Simulation summary

When Au substituting for Si at the Lomer dislocation in Si (No. 227) (Burgers vector 1/2⟨110⟩, line along ⟨110⟩, glide plane (001), core structure: 5/7 ring, one defect per 15.4 Å of line) is calculated with r2SCAN (remark: the crystal between the cell's cores is strongly sheared), the dNN(Au) at the dislocation core, q = -1 is 2.48 angstrom, the Löwdin Q(Au), core site, charge state -1 is 0.66 e, the core-centre distance of the minimum-energy site, charge -1 is 2.9 angstrom and the excess Voronoi volume of its most stable site in the clean dislocation core, for charge state -1 is 20.7 %.
We ran RPBE on Au solute substituting for Ni at the edge dislocation with Burgers vector 1/2⟨110⟩ in Ni (No. 225) (slip vector 1/2⟨110⟩ on (111), line sense along ⟨112⟩, one defect per 8.7 Å of dislocation length) and found that its distance between Au and its closest neighboring atom at the core is 2.54 angstrom, its Loewdin partial charge of the gold atom at the dislocation core is 0.25 e, its Hirshfeld magnetic moment of Au at the dislocation core is 0.01 Bohr magnetons, its lowest-energy site to core center distance is 3.0 angstrom and its Voronoi excess volume of its most favourable core site before segregation is 6.3 %.